{"compound": "Sr2SnZr3O9", "space_group": "P4/mmm", "method": "MACE-MPA-0 (machine-learned potential)", "V/N [A^3/atom]": 15}